Compound & Space group & Case & Theory & Remark & Result \\
\hline
zinc-blende indium phosphide & - & gold atom occupying an indium lattice site, charge +1, spin 3/2, about Td symmetry, nucleus: Au with 4 P at 2.45 to 2.46 Å, part of the defect and with the most spin & r2SCAN on HSE06 geometries & transition-metal guests' couplings missed their lab check; the ground state is unsure; the orbital term is left out, and may be large & A$_{iso}$(¹⁹⁷Au) -46.4 MHz; axial hyperfine constant b of the ¹⁹⁷Au nucleus (where A∥ = a + 2b) 0.00 MHz \\
amorphous indium-zinc oxide (2:1 In:Zn) & - & O atom (neighbours In at 2.09 Å (which has 5 O), In at 2.15 Å (6 O), In at 2.18 Å (5 O), In at 2.31 Å (6 O); 2.48 Å from the defect) at an O vacancy (charge +2; the missing O was bonded to 4 In; nearest metals In at 2.1 Å, In at 2.3 Å, In at 2.5 Å, In at 2.6 Å and In at 3.3 Å) & r²SCAN & not checked against measurements; a learned potential made the glass; without the cell's charged background, about 0.2 eV higher per unit of positive charge; with the core hole its sign may differ & ΔE$_B$(O 1s, initial state) with respect to the pristine-film O average 0.22 eV; initial-state ΔBE(O 1s) vs. the same atom without the defect 0.70 eV \\
3C-gallium phosphide & - & zinc atom occupying a gallium lattice site next to a zinc atom occupying a gallium lattice site, q = -1, S = 1/2, approximately C_2v symmetry & PBEsol on HSE06 geometries & probably depends on the cell's size & integrated spin density summed over all Ga sites 0.11 electrons; integrated spin density summed over all P sites 0.83 electrons; integrated spin density summed over all Zn sites 0.06 electrons \\
SiH$_3$Cl* → SiH$_2$Cl* + H* on Ni/Si-terminated NiSi(111) with 1.9 Me-amd per nm² & - & 1.54 nm² cell, Me-amd: N,N'-dimethylacetamidinate & harmonic transition-state theory on rev-vdW-DF2 & this method missed its lab check on clean surfaces' barriers; the layer rearranges into a higher form than its reference, and a lower one may exist; the search may have missed a lower arrangement of the layer; the barrier may be too low, as DFT didn't follow the whole path; getting through the layer probably has a higher barrier & log10 k$_b$ (s⁻¹ per site, unit coverages) at 300 °C 2.5; log10(reaction probability per collision from the gas) at 300 °C, site blocking by the layer ignored -0.5 \\
MgO (magnesium oxide) & Fm$\bar{3}$m & boron atom occupying a magnesium lattice site next to a sodium atom occupying a magnesium lattice site, charge -1, Cs symmetry, local vibrational mode: the highest of 3 & HSE06 at r2SCAN's lattice & its lab check passed, but had no case like this & harmonic vibrational wavenumber 829 cm-1 \\
gaseous Zr(vinyl)(NMe2)3 & - & name: tris(dimethylamido)(vinyl)zirconium & ωB97M-V//ωB97X-D3(BJ) & the ion is at best metastable & Zr 4d character of the excess-electron orbital in the relaxed anion 59 %; C 2p character of the excess-electron orbital in the relaxed anion 35 %; r$_{rms}$ of the extra electron's orbital in the relaxed anion 2.1 Å \\
amorphous indium-gallium oxide (1:2 In:Ga) & - & In atom (bonded to 5 O; 3.03 Å from the defect) at an O vacancy with one H 4.3 Å away (charge +1; as H on metal; the missing O was bonded to 1 In and 2 Ga; the metals nearest to the vacant site are Ga at 1.9 Å, In at 2.0 Å, Ga at 2.3 Å, In at 2.9 Å and Ga at 3.5 Å) & r²SCAN & such values missed their lab check, which had only other elements; a learned potential made the glass & ¹¹⁵In nuclear quadrupole coupling constant (C_Q) 304 MHz; quadrupolar asymmetry 0.77 \\
bare Co(0001) surface & - & Cl atom (in Cl4W; bonded to W) of the adsorbed product of the step WCl5 → WCl4* + Cl*, coverage = 1.19/nm2 & r2SCAN ΔSCF on r2SCAN+rVV10 geometries & its lab check passed, but had no case like this; the program warned about the relaxation's electronic state; the product may have lower forms & E$_B$(Cl 2p3/2) (E$_F$ = 0, calibrated to one experimental line) 198.13 eV \\
carbon substituting for oxygen near the interface of amorphous Al$_2$O$_3$ on amorphous InGaZnO$_4$ & - & 6.3 Å into the a-InGaZnO$_4$ from interface 2 & TASK & one site in one model; one charge is only metastable; the defect moves or rebonds away from this site; includes a wider rearrangement of the stack; an unsure charge correction; its depth differs with its charge; the same calculation in HSE06 missed its lab check & E$_t$ − E$_v$ (+6/+4), a-InGaZnO$_4$ 4.06 eV \\
rhombohedral LaAlO3 & R-3c & Sr on La's site next to interstitial H, charge 0 & r²SCAN & - & Q_O (Bader, single atom at r = 1.8 Å from the defect centre) -1.49 e; Q_O (Bader, single atom at r = 1.9 Å from the defect centre) -1.56 e; Q_O (Bader, single atom at r = 2.3 Å from the defect centre) -1.57 e; Q_O (Bader, single atom at r = 2.6 Å from the defect centre) -1.56 e; Q_Al (Bader, single atom at r = 2.6 Å from the defect centre) 2.51 e; Q_Al (Bader, single atom at r = 2.7 Å from the defect centre) 2.52 e \\
cyclo[CCH(O)CH$_2$CH$_2$CCHCHCH$_2$]* → cyclo[CCH(O)CH$_2$CH$_2$CCHCHCH]* + H* on Rh(100) & - & - & rev-vdW-DF2 & - & transition-state C–H bond length for the bond being broken 1.67 Å; magnitude of the imaginary vibrational wavenumber at the saddle point, slab kept rigid 864 cm-1; q$_{Bader}$(ads) at the TS -0.79 e; ZPE correction to the forward barrier -0.15 eV \\
transition state of the gas-phase protolysis Pt(CH3)2(cod) + CH3CH2OH → Pt(CH3CH2O)(CH3)(cod) + CH4 & - & singlet path; cod: 1,5-cyclooctadiene & ωB97X-D3(BJ) & - & magnitude of the imaginary vibrational frequency 1375 cm-1; total Hirshfeld charge of the reactant 1 fragment 0.18 e \\